{"compound": "zinc-blende InP", "space_group": "F-43m", "system": "Pᵢ defect, charge-state-specific ground-state geometry", "method": "HSE", "transition level above valence band (+1/0) [eV]": 1.00, "pressure coefficient of the transition level's height above the valence band (+1/0) [meV/GPa]": 3, "pressure coefficient of the transition level's depth below the conduction band (+1/0) [meV/GPa]": 85}
{"compound": "gaseous SiH3Ph", "system": "name: phenylsilane", "method": "binary-encounter-Bethe (BEB) theory on Hartree-Fock orbitals with an ωB97M-V threshold", "remark": "not checked against measurements", "electron-impact ionization rate coefficient (Maxwellian electrons, kT = 2 eV) [m³/s]": 5.2e-16, "electron-impact ionization rate coefficient (Maxwellian electrons, kT = 3 eV) [m³/s]": 3.8e-15, "electron-impact ionization rate coefficient (Maxwellian electrons, kT = 5 eV) [m³/s]": 2.3e-14, "electron-impact ionization rate coefficient (Maxwellian electrons, kT = 10 eV) [m³/s]": 1.2e-13}
{"compound": "am-SiO₂ with a surface OH concentration of 4.1 per nm²", "system": "C atom (in a molecule with no bond to the surface; bonded to H and 2 C; one of 4 alike) of intact adsorbed benzotriazole, adsorption density 0.69 nm⁻²", "method": "HSE06 ΔSCF on r2SCAN+rVV10 geometries", "remark": "its lab check passed, but had no case like this; one small patch, and a learned potential made the glass; the surface is metastable, as it has a lower form", "core-level C 1s binding energy (from the vacuum level of the adsorbate-free surface, calibrated to one measured line) [eV]": 290.09}
{"compound": "bare Cu(111)", "system": "F atom (bonded to Mo, and to Cu of the surface; one of 3 alike) of intact adsorbed MoF6, coverage 1.14 per nm²", "method": "PBEsol ΔSCF on r2SCAN+rVV10 geometries", "remark": "its lab check passed, but had no case like this", "core-level F 1s binding energy (from the Fermi level, calibrated to one measured line) [eV]": 683.89}
{"compound": "non-crystalline InGaZnO₄ formed by cooling at 270 kelvin per picosecond", "system": "O atom (bonded to 2 In and 2 Ga; 3.97 Å from the defect) at an O vacancy (charge +2; the missing O was bonded to 3 In; nearest metals In at 2.3 Å, In at 2.5 Å, In at 2.7 Å, In at 3.2 Å and Ga at 3.5 Å)", "method": "r²SCAN", "remark": "such values missed their lab check; a learned potential made the glass", "quadrupole coupling C_Q of ¹⁷O [MHz]": -3.24, "field-gradient asymmetry η": 0.87}
{"compound": "In-Zn-O in the amorphous phase (In:Zn at. ratio 1:3)", "system": "Zn atom (bonded to 4 O; to 5 O without the defect; 3.43 Å from the defect) at interstitial H (charge -1; as H on metal; nearest metals In at 2.0 Å, In at 2.1 Å, Zn at 2.4 Å, Zn at 2.6 Å and Zn at 2.7 Å)", "method": "HSE06 on r2SCAN geometries", "remark": "such values missed their lab check; a learned potential made the glass; usually not the lowest form at this charge", "quadrupole coupling C_Q of ⁶⁷Zn [MHz]": -11.6}
{"compound": "bare C54-TiSi2(001)", "system": "F atom (in C4F5; bonded to C; F-C 1.33 Å) of reacted octafluorocyclobutane (split into F (on Ti), C4F5 (on Ti) and 2 × F (on Si and Ti)), coverage 0.64 per nm²", "method": "r2SCAN+rVV10", "remark": "the thin slab distorts; the surface is metastable, as it has a lower form; other products may be lower", "height above the adsorbate-free surface's top heavy atom [Å]": 3.0}
{"compound": "lone Cu adatom on 1.5% biaxially compressed Ta(110)", "method": "RPBE", "remark": "not checked against measurements", "hopping diffusion barrier in the easiest direction [eV]": 0.275}
{"compound": "α-Al₂O₃ (0001) surface without adsorbates", "system": "etch step SF4(g) → F (on 1 Al) + SF3 (near the surface, with no covalent bond to it), where the SF3 is held as a cation (SF4 breaking its S-F bond), supercell cross-section 1.37 nm²", "method": "RPBE//r2SCAN+rVV10", "remark": "not checked against measurements", "reaction energy (from the separated reactants to the product) [eV]": -0.93}
{"compound": "WO₃", "space_group": "P2₁/c", "system": "In_W defect, each chemical potential set to the energy per atom of the pure element", "method": "r2SCAN with HSE06 band edges", "remark": "not checked against measurements", "formation energy with Fermi level in mid gap [eV]": 7.29, "most stable charge with Fermi level in mid gap [e]": -3}
{"compound": "gaseous CrOCl", "system": "name: chlorooxochromium", "method": "ωB97M-V//ωB97X-D3(BJ)", "ground-state spin multiplicity": 4}
{"compound": "near-interface C dangling bond with three Si neighbours in SiO₂ on the polar 4H-SiC surfaces", "system": "0.8 Å into the 4H-SiC from interface 2, the C face, (000-1), of 4H-SiC against SiO2, total charge 0, reaction: C• + H2O → C-OH + H", "method": "RPBE", "remark": "one path at one site in one model; not checked against measurements", "forward barrier [eV]": 2.21, "reverse barrier [eV]": 0.72, "reaction energy (final less initial state) [eV]": 1.49}
{"compound": "Mg-substituted wurtzite ZnO (25% cation-site substitution)", "system": "zero stress, single Zn₃₆Mg₁₂O₄₈ SQS, homogeneous polarization switching via the nonpolar h-BN-like phase", "method": "r²SCAN", "remark": "the same calculation in r2SCAN+rVV10 missed its lab check; real films switch at far lower fields", "intrinsic coercive field from the path's steepest slope (forward) [MV/cm]": 14.7, "intrinsic coercive field from the path's steepest slope (backward) [MV/cm]": 14.7}
{"compound": "gaseous Nb(NtBu)H", "system": "name: (tert-butylimido)hydridoniobium", "method": "ωB97M-V//ωB97X-D3(BJ)", "change in the cation's energy on relaxing from the neutral's geometry [eV]": -0.11}
{"compound": "gas-phase dissociative ionization e⁻ + Si(OMe) → Si⁺ + OCH3 + 2 e⁻", "method": "CCSD(T)//ωB97X-D3(BJ)", "remark": "not checked against measurements", "thermochemical threshold energy at 0 K [eV]": 12.66}
{"compound": "In-Ga-Zn oxide (amorphous, 1:3:2 metal atomic ratio)", "system": "Ga atom (bonded to 4 O at 1.80 to 1.86 Å), undefected host, quenched structure no. 5", "method": "LAK on r2SCAN geometries", "remark": "such values missed their lab check; a learned potential made the glass", "quadrupole coupling C_Q of ⁷¹Ga [MHz]": -13.5}